## hexagonal close-packed Lu, (0001) plane strained biaxially by +1%
r2SCAN results
remark: without LO-TO splitting
ω<sub>max</sub>(Γ): 129 1/cm

## Hg2 Y1 (space group No. 191)
PBEsol results
remark: without LO-TO splitting
ω<sub>max</sub>(Γ): 137 1/cm